DFT results

[transition-state theory on r²SCAN+rVV10] clean (110) facet of W, reaction HfCpCl3 → Hf(C5H5)Cl2* + Cl* (HfCpCl3 = trichloro(cyclopentadienyl)hafnium) at a full inhibitor layer of acetic acid (bound by AcOH → C2H3O2* + ½ H2; 7.4 per nm²), in-plane cell area 1.48 nm², pressure of the gas 10 Pa (remark: not checked against measurements; the inhibitors move aside, over an unknown barrier; with estimated vibrations): kB T² d ln k/dT for the reaction from the adsorbed state at 250 °C = 2.51 eV, log10 of the forward prefactor in s⁻¹ at 250 °C, with the adsorbed state as the initial state = 12.2, log10 of the surface reaction rate constant relative to the adsorbed state, k in s⁻¹, T = 250 °C = -12.0, base-10 logarithm of the reverse rate coefficient in s⁻¹ at 250 °C = 4.8, log10 of the site-normalized forward reaction rate in s⁻¹ at 250 °C, treating the reaction as irreversible = -21.1
[r²SCAN+rVV10] hydroxylated (0001) surface of α-Al2O3 with a bridging OH density of 15.3 nm⁻², reaction O-H* + O-TiCl3* → (O)2TiCl2* + HCl (later ligand exchange; following O-H* + TiCl4 → O-TiCl3* + HCl; the grafted Ti is bonded to one O and two OH of the surface), 1.37 nm² slab cell (remark: this method missed its lab check on barriers): reaction barrier = 1.08 eV, Ea,rev (from adsorbed products) = 0.29 eV, overall kinetic barrier for reaction and desorption (largest cumulative climb between any state and a later one) = 1.38 eV
[BEEF-vdW on rev-vdW-DF2 geometries] clean (111) facet of Cu2O, ordered monolayer of the sulfonic acid C18H38O3S (R-SO3H → RSO3* + H*, R = octadecyl, H* on a surface anion), grafting density 3.23 molecules/nm², 1 per simulation cell (remark: this kind of calculation missed its lab check; such changes were mostly too negative; a non-stoichiometric surface may be more stable; includes a rearrangement of the surface): work function shift ΔΦ on coating (vacuum-level step, excluding band bending) = -0.74 eV
[r²SCAN + T-matrix and Boltzmann transport] 3C-SiC in F-43m, Pt on C's site, charge +2, no free-carrier scattering, 1e20 defects/cm³ (remark: this method missed its lab check on dopants that give free carriers; the defect's scattering is probably a little low): relative reduction in κph (300 K) = 67 %, increase in thermal resistivity at 300 K = 4.0 m K/kW
[r²SCAN+rVV10] MeOH adsorbed on Si(100)-(2×1), with one Cl on each dimer atom, intact molecule, surface coverage 0.85 nm^-2: net atoms-in-molecules (Bader) charge on the adsorbate = -0.01 e, adsorption-induced vacuum level shift = 0.07 eV
[ωB97M-V//PBE0-D3(BJ)] the gas-phase reaction Hf(NMe2)3(SMe) → Hf(NMe2)3 + SMe (remark: not checked against measurements): BDE_298 = 394.9 kJ/mol, Gibbs free energy of reaction at 298 K and 1 bar = 347 kJ/mol, Gibbs free energy of reaction at 500 K and 1 bar = 312 kJ/mol, Gibbs free energy of reaction at 700 K and 1 bar = 276 kJ/mol
[transition-state theory on r²SCAN+rVV10 (no better than guessing on published processes)] clean W(110) vs. amorphous SiO2 with 4.1 OH/nm², initial uptake of tetraisopropoxohafnium after the inhibitor acetic acid (100 Pa; a layer with a one-molecule gap in each cell wherever it stays), precursor gas at 10 Pa (remark: this method missed its lab check on sticking probabilities; first steps on ideal surfaces, not a film's selectivity; one patch of a glass that a learned potential made; the slab has a lower form; this approach missed its lab check on selectivity; uptake on SiO2 is rough; uptake on W(110) is rough): log10 of the ratio of the uptake rate on W(110) to that on SiO2 at 150 °C = -28.0, log10 of the ratio of the uptake rate on W(110) to that on SiO2 at 250 °C = -24.6
[rev-vdW-DF2] bare Ru(0001), band of the antisymmetric deformation of CH3 bonded to N (the lower in wavenumber of 2 such; 2 modes per cell) at the reacting site after the step Hf(NMe2)4 → Hf(NMe2)3* + NMe2*, 1.0 nm² cell (remark: such values missed their lab check in r2SCAN+rVV10; the product may have lower forms): harmonic vibrational frequency (intensity-weighted average) = 1347 1/cm
[r²SCAN on r²SCAN+rVV10 geometries] hydrogenated amorphous silicon, with 10% H (modelled as H12Si108), reaction Si-Si + H2 → Si-H + H-Si of one molecule with one Si-Si bond, at one 2.34 Å bond picked for a low transition state, with the attacked Si bonded to 4 Si, and the leaving Si to 4 Si at angles of 93°, 104° and 139° to the bond (remark: the same calculation in r2SCAN+rVV10 missed its lab check on reaction energies; a learned potential made the glass; some cells of the glass have a lower form): ΔE_rxn (vs. free molecule + empty glass, negative = favourable) = 0.26 eV
[transition-state theory on optB88-vdW//r²SCAN+rVV10 (no better than guessing on published processes)] clean TiC(100) vs. amorphous Si3N4 (4.3 NH2/nm², 4.3 NH/nm²), initial uptake of MoF6 with no inhibitor, precursor gas at 10 Pa (remark: r2SCAN+rVV10 missed its lab check on sticking probabilities; first steps on ideal surfaces, not a film's selectivity; one patch of a glass that a learned potential made; the slab has a lower form; this approach missed its lab check on selectivity; uptake on TiC(100) may be too high): log₁₀ of the uptake selectivity ratio, TiC(100) over Si3N4, at 250 °C = 0.5, log₁₀ of the uptake selectivity ratio, TiC(100) over Si3N4, at 400 °C = 1.8
[r²SCAN+rVV10] Si dangling bond back-bonded to three Si atoms near the Al2O3/Si(001) interface, 0.9 Å into the Si from interface 1, the upper (001) face of Si against Al2O3, total charge 0, reaction: Si• + NH3 → Si-NH2 + H (remark: one path at one site in one model; the bonds that change differ from those named; the released atom ends up bonded, not free; not checked against measurements): initial-state energy relative to the isolated neutral dangling bond and gas-phase NH3 = -0.58 eV, ETS relative to neutral DB + NH3(g) = 1.14 eV
[RPBE//r²SCAN+rVV10] F-terminated m-HfO2(-111) (18.3 F nm⁻²), ligand transfer F* + AlCl(CH3)2 → CH3* + AlFCl(CH3), which hands CH3 to a top Hf atom (originally bonded to 5 F and 3 O; already with 1 CH3 in place of as many F), lateral cell area of 1.31 nm² (remark: not checked against measurements; the starting surface has a lower form; the surface is metastable, as it has a lower form): binding energy of the reactant on the surface before reaction (negative if bound) = -0.03 eV, reaction energy from the separated reactants to the separated products, in the surface's lowest form found = 0.94 eV
[ωB97M-V//ωB97X-D3(BJ)] unimolecular decomposition AlH(SiH3)⁻ → H⁻ + Al(SiH3) in vacuum (remark: not checked against measurements): 0 K dissociation energy = 2.84 eV
[RPBE//rev-vdW-DF2] Si-terminated TiSi(210) (lattice constants b < c < a) with adsorbed CH2NH2 (remark: the same calculation in rev-vdW-DF2 missed its lab check): ΔE_form with CH4, NH3 and H2 gases as the energy reference = 1.41 eV
[transition-state theory on rev-vdW-DF2 with r²SCAN+rVV10's prefactor] a single Ag adatom on bare GaN(10-10) (remark: the same calculation in r2SCAN+rVV10 missed its lab check on barriers; the prefactor is assumed, and may be tenfold off): k_hop,2 per path, second-easiest direction (T = 25 °C) = 3700 s⁻¹, k_hop,2 per path, second-easiest direction (T = 100 °C) = 220000 s⁻¹, k_hop,2 per path, second-easiest direction (T = 250 °C) = 2.2e+07 s⁻¹, k_hop,2 per path, second-easiest direction (T = 400 °C) = 2.9e+08 s⁻¹
[DFT (r2SCAN)] S substituting for Al at the coincidence interface of Al3Sc(111) with Ru(0001), one solute atom per 0.87 nm², matched at 3:13 surface cells, rotated by 16.1°, Ru strained by 2.7% and 2.7% (remark: this method missed its lab check; an idealized interface, with no sites tried inside the Ru; the two sides sheared, so it depends on the coverage; the conductor would break within itself first): ΔW_sep per solute atom (Rice-Wang), solute on the Al3Sc fracture surface, negative for embrittlement = -0.87 eV, solute-induced change in the work of separation per unit area, with the solute left on the Al3Sc fracture surface = -0.16 J/m²